Computed values

compound & symmetry & case & method & remark & result \\
\hline
cubic Pd & Im$\bar{3}$m & - & HSE & - & electronic density of states near the Fermi level (within about 0.4 eV) 0.911 states/eV per atom \\
tetragonal Cr$_{4}$AsP & P4/nmm & superlattice, 2/2 stacking & GGA-PBEsol & not the ground state & electronic density of states near the Fermi level (within about 0.4 eV) 1.223 states/eV per atom; spin polarisation in the vicinity of the Fermi level 45.02 %; maximum local spin moment 2.001 μ_B; E$_{MCA}$ (positive: easy axis, negative: easy plane) 0.000 meV per atom; MAE per unit volume (positive for easy-axis anisotropy) 0.005 MJ/m³; atomic orbital magnetic moment (most magnetic element) -0.007 μ_B \\
tetragonal Zr$_{2}$Si & P4/nmm & - & v2-sregTM & - & electronic density of states near the Fermi level (within about 0.4 eV) 0.722 states/eV per atom \\
orthorhombic CrMnP$_{2}$ & Pmn2$_{1}$ & - & optB86b-vdW & - & electronic density of states near the Fermi level (within about 0.4 eV) 0.918 states/eV per atom; spin polarisation in the vicinity of the Fermi level 6.77 %; maximum local spin moment 0.720 μ_B \\
orthorhombic CrZrTaC$_{3}$ & Imm2 & - & optPBE-vdW & - & electronic density of states near the Fermi level (within about 0.4 eV) 0.447 states/eV per atom; spin polarisation in the vicinity of the Fermi level 37.57 %; maximum local spin moment 1.978 μ_B \\
YLuTa2N4 & P-3m1 & 1 + 1 superlattice & r2SCAN+rVV10 & - & electronic density of states near the Fermi level (within about 0.4 eV) 0.031 states/eV per atom \\
monoclinic AgAuIn$_{2}$ & P2$_{1}$/c & superlattice, 2/2 stacking & r²SCAN & - & electronic density of states near the Fermi level (within about 0.4 eV) 0.311 states/eV per atom \\
orthorhombic Hf$_{4}$C$_{3}$S & Cmmm & - & revTPSS & - & electronic density of states near the Fermi level (within about 0.4 eV) 0.250 states/eV per atom \\